First-principles data

Q: What does RPBE give for Ni_Al at the Σ5 (210)[001] STGB of CsCl-type NiAl (areal concentration: one antisite defect in every 0.73 nm²) (remark: not checked against measurements)?
A: The Rice-Wang Δ(2γ_int) per antisite atom, negative if embrittling, with the antisite atom at its most stable site on either fracture surface is 0.17 eV.

Q: What does ωB97M-V/SMD//B3LYP-D4 give for Si–Cl bond cleavage by HF2⁻ in aqueous solution in the Si(OSiH3)(OH)2-Cl cluster model of SiO2 with residual Cl (with 3 extra explicit water molecules and 1 M etchant, via an associative route) (remark: this method missed its lab check)?
A: The ΔE_elec of the reactant complex vs. separated reactants is -58.2 kJ mol⁻¹, the electronic energy of the Si–F bond-forming first transition state with respect to the separated reactants is -40.5 kJ mol⁻¹, the electronic energy change on forming the intermediate adduct from the isolated reactants is -75.0 kJ mol⁻¹, the ΔE(TS2, Si–Cl cleavage) relative to separated reactants is -68.3 kJ mol⁻¹ and the electronic energy of the product complex relative to the isolated reactants is -124.0 kJ mol⁻¹.

Q: What does r2SCAN give for a free-standing 1.17 nm thick (100) film of NbP (I41md) (7 atomic layers, 300 K, current along [010]) (remark: not checked against measurements; magnetic here, unlike the bulk, perhaps spuriously; functionals differ widely on its moments)?
A: The ballistic conductance per unit width G/W is 3.98 G₀/nm, the specific ballistic conductance G_b/A is 0.263 ×10¹⁵ S/m², the specific ballistic conductance (G/A) divided by its bulk value is 4.36, the conductivity normalised by its bulk value at the same constant τ is 2.05 and the relative contribution of the majority spin channel to the total ballistic conductance is 55 %.

Task: estimate the r²SCAN-D4//ωB97X-D3(BJ) result for the reactant complex of the gas-phase oxidative addition Rh(acac) + SiH2Cl2 → RhH(SiHCl2)(acac) (triplet; acac: acetylacetonate) (remark: not checked against measurements; a ground state's spin is unsure).
Answer: ΔH_298 with respect to the isolated reactants -121.2 kJ mol⁻¹

Q: What does r²SCAN with half a core hole give for an O atom (neighbours Ga at 1.95 Å (which has 5 O), Zn at 1.98 Å (4 O), Zn at 2.10 Å (5 O), In at 2.37 Å (6 O)) in InGaZnO4 quenched into the amorphous state at 270 K ps⁻¹ (defect-free, melt-quenched sample 4, broadened by 1 eV, energy scale aligned to the experimental peak of ZnO) (remark: such values missed their lab check; a learned potential made the glass)?
A: The E_onset (O K-edge, σ = 0.25 Mb) is 532.09 eV, the intensity-weighted mean energy of the O K-edge absorption (528–548 eV) is 538.43 eV, the location of the 1st of 3 maxima in the O K-edge absorption cross-section is 533.9 eV, the O K-edge absorption peak energy (2nd of 3 peaks) is 537.0 eV and the O K-edge absorption peak energy (3rd of 3 peaks) is 540.6 eV.

Task: estimate the transition-state theory on r²SCAN+rVV10 result for the reaction HfCp2Me2 → Hf(C5H5)2Me* + Me* (HfCp2Me2 = bis(cyclopentadienyl)dimethylhafnium) at a full inhibitor layer of butylphosphonic acid (bound by BuPO3H2 → PC4H10O3* + ½ H2; 5.4 per nm²), less one molecule per cell, on clean W(110) (10 Pa gas pressure, 1.48 nm² cell) (remark: not checked against measurements; from a constrained structure, not a true saddle; its electronic state is in doubt; the final products' energy is unknown; the inhibitors move aside, over an unknown barrier; the reference layer relaxed to a lower form; with estimated vibrations).
Answer: log₁₀ of the net reaction rate per surface site (s⁻¹) at 150 °C, side reactions ignored -67.5, log₁₀ of the net reaction rate per surface site (s⁻¹) at 250 °C, side reactions ignored -55.4 and log₁₀ of the net reaction rate per surface site (s⁻¹) at 350 °C, side reactions ignored -47.1

Task: estimate the PBE0-D3(BJ)/SMD//B3LYP-D4 result for the aqueous cleavage of the Ge-Sn bond of GeH3-SnH3 (a cluster model of GeSn) by water (3 further explicit waters, in pure water, direct path with no adduct) (remark: this method missed its lab check; no saddle was found, so a constrained structure stands in for it; a structure keeps a stray imaginary mode).
Answer: Gibbs energy at 25 °C of transition state 1 (Ge–O formation with Ge–Sn scission) with respect to the infinitely separated reactants 135.4 kJ mol⁻¹

Task: estimate the transition-state theory on optB88-vdW//r²SCAN+rVV10 result for RuO4 adsorbed on a full inhibitor layer of (dimethylamino)trimethylsilane (bound by SiMe3(NMe2) + H* → SiC3H9* + C2H7N; 2.8 per nm²) on amorphous SiO2 film surface with an areal OH density of 4.1/nm² (slab cell with a surface area of 1.45 nm²) (remark: not checked against measurements; one patch of a glass that a learned potential made; the slab has a lower form; with estimated vibrations).
Answer: Arrhenius activation energy of molecular desorption at 250 °C 0.32 eV, 150 °C rate constant for desorption as the intact molecule, as log10(k/s⁻¹) 11.6, 250 °C rate constant for desorption as the intact molecule, as log10(k/s⁻¹) 12.3 and 350 °C rate constant for desorption as the intact molecule, as log10(k/s⁻¹) 12.8